crystal & symmetry & theory & remark & magnetic moment [μB per atom] \\
\hline
Mg$_{16}$CuGe$_{16}$Sb$_{31}$ & P2 & HSEsol & - & 0.00 \\
Co$_9$Ti$_3$Si$_{16}$B$_2$O$_{50}$ & Cm & r²SCAN+U+rVV10 & the magnetic order is undecided & 0.34 \\
RbKHf$_4$Sb$_4$ON & P2/m & r2SCAN & - & 0.00 \\
LiMg$_2$AlTe$_4$ & I$\bar{4}$2m & r2SCAN & - & 0.00 \\
Pr$_3$SbSe$_3$ & C2 & r²SCAN+rVV10 & 4f moments left out & 0.00 \\
FeRu$_3$Al$_4$ & Im$\bar{3}$m & r2SCAN & - & 0.00 \\
Mg$_3$Ga$_8$Al$_2$Sn$_3$P$_{16}$ & P$\bar{4}$2c & r2SCAN & - & 0.00 \\
LiCaAs & P$\bar{6}$2m & r²SCAN+rVV10 & - & 0.00 \\